| formula | symmetry | case | theory | remark | result |
|---|---|---|---|---|---|
| Ru (0001), bare | - | reaction Ru(tmm)(CO)3 → Ru(tmm)(CO)2* + CO* (Ru(tmm)(CO)3 = tricarbonyl(trimethylenemethane)ruthenium) at a full inhibitor layer of isopropanol (bound by iPrOH → C3H7O* + ½ H2; 3.8 per nm²), less one molecule per cell,, 1.57 nm² cell | optB88-vdW//r²SCAN+rVV10 | not checked against measurements; the inhibitors move aside, over an unknown barrier | reaction energy from the separated reactants to the adsorbed products -2.55 eV |
| tungstenite (tungsten(IV) sulfide) | P6₃/mmc, #194 | Si-for-W substitution (SiW), with the pure elements as reservoirs | rev-vdW-DF2 with HSE06 band edges | not checked against measurements | formation energy (E_F = E_g/2) 3.76 eV; thermodynamically stable charge state at E_F = E_VBM + E_g/2 -1 e |
| zinc blende gallium monoarsenide | F4̄3m, #216 | interstitial Fe atom (Feᵢ), neutral, 2 unpaired electrons | r²SCAN + T-matrix and Boltzmann transport | this method missed its lab check; leaves out scattering by the defect's spin or reorientation | lattice thermal conductivity (LTC) with 1 × 10^17 defects/cm^3 at room temperature 42.5 W/(m K); 300 K lattice thermal conductivity at a defect density of 1E18 cm-3 42.2 W/(m K); lattice heat conductivity for 1 × 10¹⁹ defects per cubic centimeter at room temperature 39.6 W/(m K); lattice thermal conductivity at room temperature for a defect concentration of 1 × 10²⁰ cm⁻³ 27.5 W/(m K); κ_lat(300 K) at a defect concentration of 1×10²¹ cm⁻³ 12.1 W/(m K) |
| MoO₂* on Si-precovered Mo(321), 16.2 Si nm⁻² | - | 1.11 nm² cell | rev-vdW-DF2 | the surface itself rearranges | minimum adsorbate–surface Mo–Si distance 2.35 angstrom; shortest Mo(adsorbate)–Mo(surface) bond length 3.40 angstrom; minimum adsorbate–surface O–Si distance 1.72 angstrom; longest Mo-O bond length in the adsorbate 2.32 angstrom |
| 180° polarization domain wall on the (100) plane of orthorhombic ZrO₂ (space group No. 29, Pca2_1) | - | with the tetragonal pattern reversed and the polar layers in register, strained across the polar axis by 0% along a and -1.5% along b | DFT-r2SCAN | not checked against measurements | σ_DW 217.5 mJ/m²; collective domain-wall motion barrier (one step, O crossing the cation plane) 26.7 mJ/m²; polarization step across the DW, with oxygen crossing the cation plane 133.5 μC/cm² |
| CH₃N(CH)CH₂CN(CH₃)CH₃* + O* → CH₃N(C)CH₂CN(CH₃)CH₃* + OH* on Ni(111) | - | - | rev-vdW-DF2 | this method missed its lab check; a lower path, on which other bonds change too, may exist | ΔE‡ from the separately adsorbed reactants 1.10 eV |
| gas-phase reaction BH2Br → BBr + H2 | - | - | optB88-vdW//PBE0-D3(BJ) | not checked against measurements | reaction enthalpy Δ_rH at T = 298 K 268.7 kJ mol⁻¹ |
| sublimation 1/2 Al2(C9H10NO)2(Me)4(s) → AlC11H16NO(g) (C9H10NO has SMILES [O-]C1CCCc2cccnc21) | - | molecular crystal, space group C2, 1 formula unit per primitive cell, an ordered model of a disordered crystal | rev-vdW-DF2 | this method missed its lab check on differences between like compounds; this functional's sublimation energies depend on the pseudopotentials | electronic energy change on sublimation (no vibrational terms) 157.2 kJ mol⁻¹; sublimation enthalpy at 298 K from the static energy with a −2RT correction 152.2 kJ mol⁻¹ |